Calculated properties

r²SCAN run on TaFeCoPt in Pmmm, orthorhombic finished: formation energy per atom = -0.30 eV atom⁻¹
r2SCAN + SOC run on TlIrCl6 in C2 finished: valence-band spin splitting = 100 meV, spin splitting of the conduction band = 35 meV, linear spin-splitting coefficient of the conduction band = 0.26 eV Å
r2SCAN+rVV10 run on C26H30N4S4 in P-1, triclinic finished: 2p orbital population per C atom (occupied states) = 2.8, carbon 2p band centre (filled states only, valence band top at zero) = -5.11 eV, 1s orbital population per H atom (occupied states) = 0.7, hydrogen 1s band centre (filled states only, valence band top at zero) = -5.22 eV, 2p orbital population per N atom (occupied states) = 3.5, nitrogen 2p band centre (filled states only, valence band top at zero) = -4.02 eV
r2SCAN shifted to the HSE06 gap run on CaIn2F8 in C2/m, monoclinic finished: n(0) = 1.48, ion-clamped dielectric constant = 2.20, index of refraction n for 589 nm light = 1.49, zero-frequency electronic birefringence Δn(0) = 0.034, birefringence (λ = 589 nm) = 0.035, ν_d = 73
r2SCAN+rVV10 run on CuC10N3H9Cl2 in C2, monoclinic finished: average electron effective mass = 19.00 mₑ
r2SCAN+rVV10 shifted to the HSE06 gap run on C11H7Cl3N2O in P-1, triclinic finished: n(589 nm) at 41° from c = 1.54, refractive index at 589 nm for light polarized at 40° to b = 1.96, refractive index at 589 nm for light polarized at 41° to a = 2.01
r2SCAN+U run on Ba2UCmO6 in Fm-3m, cubic finished: highest NQR transition frequency for O = 0.339 MHz
r²SCAN run on BaRh4B in P6/mmm, hexagonal finished: average interband dielectric loss factor ε″ over the 800–2500 nm band = 44
r²SCAN run on Ti2IrCu in P4/mmm, tetragonal finished: mean atomic volume = 14.6 Å^3/atom
r²SCAN run on Ta3V2Ru in P4/mmm, tetragonal finished: energy width ΔE of the hyperbolic window = 0.00 eV, average interband dielectric loss factor ε″ over the 800–2500 nm band = 37
r²SCAN run on Pu3Zn22 in I41/amd, tetragonal finished: density of states at the Fermi energy = 0.45 per eV per atom
r²SCAN run on Mg3Ni2Ga2 in Pbcm, orthorhombic finished: mean atomic volume = 16.3 Å^3/atom